Calculated properties

Crystal; Space group; Case; Functional; Remark; Defect formation energy [eV]
cubic Pt-Ag compound Pt₇Ag; Fm3̄m; neutral missing Ag atom, platinum-rich, 32 atoms/cell; r2SCAN+SOC; -; 0.43
trigonal InAlAsSb; P3m1; neutral As-on-Sb antisite (next to 4 In), 32-atom host supercell, chemical potentials taken from the elemental phases; LAK; doubtful: it includes the strain energy of another functional's geometry; -0.73
ZrSnS4; C2/m; neutral Sn interstitial, 36-atom cell, from the pure elements; MACE-MPA-0+D3(BJ) (machine-learned potential); -; 0.28
orthorhombic ZrBr₂Cl; Amm2; neutral missing Br atom (site 2 of 3), 32-atom host supercell, chemical potentials taken from the elemental phases; rev-vdW-DF2; -; 3.93
trigonal Ti-W-Co-Al compound TiWCo₈Al₂; P3m1; neutral Co-on-Al antisite (next to 3 Al, 12 Co and 1 Ti), 36-atom host supercell, chemical potentials taken from the elemental phases; DFT-PBEsol; -; 1.25
rhombohedral Sc-Ru-Rh-Sn compound Sc₄RuRh₂Sn; R3̄m; neutral missing Sc atom (11-fold site), 32-atom host supercell, chemical potentials taken from the elemental phases; r2SCAN+SOC; doubtful: it includes the strain energy of another functional's geometry; 2.40
monoclinic Pt₄SSe₄Te₃; Pm; neutral Pt-on-Se antisite (site 1 of 4), 24-atom host supercell, chemical potentials taken from the elemental phases; r2SCAN+rVV10; -; 1.19
tetragonal strontium lead selenide (Sr₄PbSe₅); I4/m; neutral missing Sr atom, 30-atom host supercell, chemical potentials taken from the elemental phases; DFT (LDA); doubtful: it includes the strain energy of another functional's geometry; 6.69
orthorhombic SnClBr; Pnma; neutral Br-on-Cl antisite, 24-atom host supercell, chemical potentials taken from the elemental phases; MACE-MPA-0 (machine-learned potential); doubtful: it includes the strain energy of another functional's geometry; 0.43
monoclinic SnGe₅Se₃Te₃; Cm; neutral Sn self-interstitial, 36-atom host supercell, chemical potentials taken from the elemental phases; PET-OMAD-S (machine-learned potential); doubtful: a label or description may not fit the structure that was computed; 1.48
monoclinic iridium platinum nickel silicide (Ir₃PtNi₄Si₈); Pm; neutral missing Si atom (site 6 of 8), 32-atom host supercell, chemical potentials taken from the elemental phases; DFT-PBEsol; -; 2.70
trigonal niobium silicide (Nb₁₀Si₇); P3̄1m; neutral missing Si atom (6-fold site), niobium-rich, 34 atoms/cell; DFT-r2SCAN; -; -0.13
monoclinic In₆NAs₅; Cm; neutral H interstitial defect, 36-atom host supercell, chemical potentials taken from the elemental phases; DFT-HSE06; doubtful: it includes the strain energy of another functional's geometry; 0.09
orthorhombic Pd-Ni-In compound PdNiIn₄; Fmmm; neutral Ni self-interstitial, 24-atom host supercell, chemical potentials taken from the elemental phases; DFT-r2SCAN; -; 0.22
Zn3SbI3; Pm; neutral Zn-on-Sb antisite, 28-atom cell, from the pure elements; DFT (LDA); doubtful: it includes the strain energy of another functional's geometry; 2.34
tetragonal Zr-Ru-Fe compound Zr₃RuFe₂; P4/mmm; neutral missing Zr atom (14-fold site), 24-atom host supercell, chemical potentials taken from the elemental phases; DFT-PBEsol; -; 4.11
orthorhombic Co-Ni compound Co₁₃Ni₃; Amm2; neutral missing Ni atom (next to 10 Co and 2 Ni), nickel-rich, 32 atoms/cell; DFT-PBEsol; -; 2.13
Ti3Mo4RuN8; Cm; neutral N vacancy (site 3 of 8), 32-atom cell, from the pure elements; PET-OMat-S (machine-learned potential); -; 1.88
hexagonal W-Rh compound WRh₅; P6̄2m; neutral Rh-on-W antisite, rhodium-rich, 36 atoms/cell; PET-OMAD-S (machine-learned potential); -; -0.06
NbMo3S8; -; neutral Mo vacancy (site 3 of 3) in a sheet, 36-atom cell, from the pure elements; r2SCAN+rVV10; -; 6.87
tetragonal lanthanum copper oxide (La₄Cu₂O); I4/mmm; neutral missing O atom, 35-atom host supercell, chemical potentials taken from the elemental phases; SevenNet-0 (machine-learned potential); doubtful: it relaxed to a cell whose proportions differ from the given one's by over 8%; 6.12
cubic Cr; Im3̄m; neutral O interstitial defect, 32-atom host supercell, chemical potentials taken from the elemental phases; DFT-HSE06; doubtful: it includes the strain energy of another functional's geometry; 0.20
FrRb3Te2; P-4m2; neutral Te vacancy, 24-atom cell, from the pure elements; DFT-HSE06; doubtful: it includes the strain energy of another functional's geometry; 3.78
Ge7Si; Pm; neutral Si vacancy, 32-atom cell, Si-rich; PET-OMat-S (machine-learned potential); -; 2.40
rhombohedral Sr-Pt-Al compound Sr₂PtAl; R3m; neutral Sr self-interstitial, 28-atom host supercell, chemical potentials taken from the elemental phases; DFT-PBEsol; -; 1.57
trigonal Ga₆TeSe₅; P3m1; neutral missing Ga atom (site 5 of 6), 36-atom host supercell, chemical potentials taken from the elemental phases; DFT (LDA); doubtful: it includes the strain energy of another functional's geometry; 2.48
orthorhombic manganese aluminum boride (Mn₃AlB₄); Pmmm; neutral missing B atom (3-fold site), 32-atom host supercell, chemical potentials taken from the elemental phases; PET-OMat-S (machine-learned potential); -; 0.33
rhombohedral Hf₂Ti₂C₃N; R3̄m; neutral missing N atom, 32-atom host supercell, chemical potentials taken from the elemental phases; PET-OMAD-S (machine-learned potential); -; 3.21
monoclinic Au-Cu compound Au₅Cu₇; C2/m; neutral O interstitial defect, gold-rich, 36 atoms/cell; SevenNet-l3i5 (machine-learned potential); -; -0.22
monoclinic In₆GaAs₂Sb₅; Cm; neutral missing As atom (next to 3 Ga and 1 In), 42-atom host supercell, chemical potentials taken from the elemental phases; r2SCAN+D3(BJ); -; 2.17
tetragonal Ag-Al compound AgAl₅; P4/mmm; neutral missing Al atom (site 3 of 3), aluminum-rich, 24 atoms/cell; DFT-PBEsol; doubtful; 0.74
In4Ga4Se7Te; P1; neutral Te-on-In antisite (site 4 of 4), 32-atom cell, from the pure elements; r2SCAN+rVV10; -; 2.49